Simulation summary

thallium nickel sulfide TlNi2S2 (I4/mmm) by r2SCAN → energy of formation -0.39 eV per atom
potassium lithium fluoride KLi2F3 (P-62m) by r2SCAN+rVV10 → lowest optical vibration at Γ 92 cm⁻¹, highest vibration at Γ, with the longitudinal shift 727 cm⁻¹
indium telluride chloride (P213) by r2SCAN+rVV10 → energy of formation -0.83 eV per atom
indium niobium sulfide InNbS2 (P-6m2) by PBEsol → resistivity at 300 K 55.6 μΩ cm